crystal  symmetry  system  functional  remark  result
alpha-V2O5  Pmmn  Mn substituting for V, 12.5% Mn  r2SCAN  -  total spin magnetic moment of the cell 2 Bohr magnetons; maximum atom-resolved spin moment 1.613 Bohr magnetons
ordered ZnTe0.75Se0.25  I4mm, No. 107  -  rVV10  -  m_e* 0.25 m0
YAlO3  Pnma  As substituting for Al, 1 in 8  HSE06  -  computed maximum gap around the Fermi energy 4.855 eV; computed ε(lowest unoccupied) − ε(highest occupied) 4.855 eV
tetragonal Na3SbS4  P-421c  -  HSE06  -  computed E_g 3.2 eV
WPt5 intermetallic  Cmmm, No. 65  neutral point defect V_Pt (site 2 of 3), Pt-rich case, periodic cell with 36 atoms  r²SCAN+SOC  doubtful: it includes the strain energy of another functional's geometry  E_form 1.2 eV
Sr3Rh2Zn intermetallic  R-3c, No. 167  point defect Ba_Sr, 1 in every 12 substituted  r2SCAN  -  substitution energy E_sub 0.0 eV
ScTeS  Cmcm, No. 63  neutral point defect Te_Sc, 36-atom host supercell, chemical potentials taken from the elemental phases  MACE-MPA-0 (machine-learned potential)  -  E_form 4.7 eV
Sr2AuZn3  Fmmm  neutral Sr interstitial, 36-atom cell  r2SCAN  -  near-Fermi-level density of states (DOS, window half-width ≈ 0.4 eV) 0.593 states/eV per atom
Na2Li2NpO5 (sodium lithium neptunium oxide)  Cm, No. 8  (0 1 0) surface plane, 9.0 Å thick film  PBEsol  -  ionization energy 2.9 eV
CoCr3Te4Br4  P1, No. 1  -  HISS  doubtful: it includes the strain energy of another functional's geometry  CoTeBr–CrTeBr mixing energy (C2/m endmembers as reference) -14.01 meV/atom
Rh5NiAl4 intermetallic  P4/mmm, No. 123  (1 1 0) surface plane, 4.2 Å thick film  PBEsol  -  E_vac − E_F 4.9 eV
MoCoGe  Pnma  (001) surface, 13.9 Å film  r²SCAN+rVV10  -  E_vac − E_F 4.5 eV
CrAl intermetallic  P4/nmm, No. 129  (0 0 1) surface plane, 11.6 Å thick film  r2SCAN  -  mean nearest-neighbor separation 2.491 Å; z_max − z_min of the slab's atomic positions 9.865 Å; shortest interatomic distance 2.446 Å
Pb6CdTe7 (lead cadmium telluride)  I4/mmm, No. 139  point defect Ag_Pb (site 2 of 3), 1 in every 12 substituted  r²SCAN+rVV10  -  substitution energy E_sub 1.6 eV
NaK2SbO4  I-4, No. 82  (1 0 0) surface plane, 12.2 Å thick film  LDA  -  computed minimum direct energy gap 2.495 eV
NiSrGeN  P4/nmm, No. 129  -  PET-OMat-S (machine-learned potential)  -  modulus of rigidity (Hill average) 42.48 GPa; Young's modulus E in the Hill approximation 110.6 GPa; stiffness matrix element C11 135.3 GPa; stiffness matrix element C12 59.53 GPa; stiffness matrix element C13 70.82 GPa; stiffness matrix element C33 175.3 GPa